Calculated properties

[RPBE on rescaled r²SCAN geometries] TaN (space group P-6m2), free-standing 0.73 nm thick (11-20) film, 5 atomic layers (remark: functionals differ widely on its moments): maximum atomic magnetic moment = 0.30 μB, algebraically smallest magnetic moment on any atom (largest moment defined as positive) = -0.30 μB, summed site magnetic moments Σm_i per 10-atom cell = 0.00 μB
[DFT (r2SCAN)] InN (space group P6_3mc, no. 186), scandium on an indium site at an I1-type (0001) stacking fault, charge 0 (remark: not checked against measurements): segregation energy at the site closest to the fault plane (negative = bound) = 0.018 eV, ΔE_seg (most favorable site near the fault, negative = segregation favored) = 0.001 eV, change in fault energy per 1% of sites, estimated for a dilute random solid solution = 0.7 mJ/m²
[B2GP-PLYP-D3(BJ)//ωB97X-D3(BJ)] gas-phase dissociative electron attachment e⁻ + In(allyl)3 → In(allyl)2 + allyl⁻ (remark: not checked against measurements): reaction threshold energy from thermochemistry at 0 K = 1.44 eV
[r²SCAN+rVV10] Hf(NMe2)4 adsorbed on bare CoSi2(111), ending in a Si-Co-Si trilayer, coverage 0.91 per nm², intact: net QTAIM charge of the adsorbate = -0.68 e, work function change upon adsorption = -2.01 eV
[rev-vdW-DF2] substitutional W on the Si site 3.5 Å below the Ni-terminated δ-Ni2Si(100) surface, axes b < a < c (remark: this method missed its lab check on pure metals; the clean slab may be magnetic; metastable, as a structure with a displaced host atom lies lower): ΔE_sub (W from W(s), Si to Si(s)) = 2.66 eV
[ωB97M-V/SMD//B3LYP-D4] aqueous reaction HOOCCOOH + In(OH)2(OIn(OH)2(H2O))(H2O) → In(OH)2(OC(O)(C(O)(OH)))(H2O) + In(OH)3(H2O), undissociated molecules at 1 mol/L in pure water, no explicit solvent (remark: checked against only a few measurements): reaction free energy at 25 °C = -10.2 kJ mol⁻¹, ΔE_rxn (electronic) = 7.6 kJ mol⁻¹
[DFT (r2SCAN)] amorphous ternary oxide containing indium and gallium in a mole ratio of 1 to 2, O atom (bonded to 2 In and 2 Ga; 3.16 Å from the defect) at interstitial H (charge -1; as H on metal; nearest metals In at 1.8 Å, Ga at 2.1 Å, Ga at 3.1 Å, Ga at 3.4 Å and Ga at 3.7 Å) (remark: not checked against measurements; a learned potential made the glass; usually not the lowest form at this charge; without the cell's charged background, about 0.2 eV higher per unit of positive charge; with the core hole its sign may differ): O 1s binding energy shift without final-state effects, relative to the O average in the defect-free film = -0.57 eV, ΔE_B(O 1s, initial state) with respect to the same site in the defect-free cell = -0.21 eV
[CCSD(T)//ωB97X-D3(BJ)] the gas-phase dissociative electron attachment e⁻ + SnHCl3 → SnCl3 + H⁻ (remark: not checked against measurements): reaction threshold energy from thermochemistry at 0 K = 2.27 eV
[PBEsol + Landauer transport] Σ59 (553)[1-10] symmetric tilt grain boundary in CsCl-type RuAl (remark: the same calculation in r2SCAN missed its lab check on pure metals' clean boundaries): areal resistance = 1.03 fΩ m², R̄ = 58.8 %, area-normalised Landauer conductance, G/A = 0.5699 ×10¹⁵ S/m²
[ωB97X-D3(BJ)] gaseous MgHEt, name: ethylhydridomagnesium: Hirshfeld charge on Mg = 0.59 e, Hirshfeld atomic charge of the terminal H on the Mg centre = -0.26 e, net Hirshfeld charge on the Et ligand = -0.32 e
[HSE06 on r²SCAN geometries] amorphous multicomponent oxide with In, Ga and Zn cations in a mole ratio of 2:1:2, O atom (bonded to 1 In, 1 Ga and 1 Zn at 1.80 to 2.08 Å), defect-free, quenched sample 2 (remark: such values missed their lab check; a learned potential made the glass): C_Q(¹⁷O) = -5.77 MHz
[scalar-relativistic r²SCAN] single gas-phase pair of neutral Sc and Ag atoms, lowest electronic state found, spin-unrestricted: excess of α over β electrons at an interatomic distance of 0.7 Å = 2, excess of α over β electrons at an interatomic distance of 0.8 Å = 2, excess of α over β electrons at an interatomic distance of 0.9 Å = 2, excess of α over β electrons at an interatomic distance of 1 Å = 2, excess of α over β electrons at an interatomic distance of 1.1 Å = 2, excess of α over β electrons at an interatomic distance of 1.2 Å = 2
[RPBE//rev-vdW-DF2] the reaction CHCHCHCH* → CHCHCHC* + H* on Ru(0001): activation energy from the adsorbed reactant = 0.25 eV
[hybrid DFT (HSE06)] c-Si, substitutional palladium, in its lowest form at each charge (remark: the spin is unsure; a charge isn't stable at this strain): thermodynamic transition level 0/-1 above the valence band edge for -2% biaxial strain on (001), in the most stable defect orientation = 0.944 eV
[ωB97M-V//ωB97X-D3(BJ)] gaseous Si(O)MeF, name: fluoro(methyl)oxosilicon: Si 3p character of the excess-electron orbital in the relaxed anion = 32 %, Si 3s character of the excess-electron orbital in the relaxed anion = 21 %, O 2p character of the excess-electron orbital in the relaxed anion = 18 %, C 2p character of the excess-electron orbital in the relaxed anion = 5 %, F 2p character of the excess-electron orbital in the relaxed anion = 4 %, residual weight of the relaxed anion's extra-electron orbital after projecting out the occupied free-atom shells = 13 %
[LAK with a full core hole on r²SCAN geometries] glassy Ga2O3, O atom (neighbours Ga at 1.84 Å (which has 4 O), Ga at 1.90 Å (5 O), Ga at 1.91 Å (5 O)), defect-free, quenched sample 1, 1 eV broadening, energy scale calibrated to ZnO's measured peak (remark: such values missed their lab check; a learned potential made the glass): oxygen K-edge XAS onset (0.25 Mb cross-section threshold) = 533.01 eV, absorption-weighted mean photon energy ⟨E⟩ at the O K edge from 528 to 548 eV = 538.99 eV, photon energy of the 1st of 4 absorption maxima at the oxygen K edge = 535.3 eV, energy position of oxygen K-edge XANES peak 2 of 4 = 538.1 eV, oxygen K-edge NEXAFS peak position (3rd peak out of 4) = 541.1 eV, photon energy of the 4th of 4 absorption maxima at the oxygen K edge = 545.3 eV